Ga8Te3SeS4, 2D sheet; WC; ΔE_mix vs. isostructural 2D Ga2SeS and 2D Ga2TeS: 3.383 meV/atom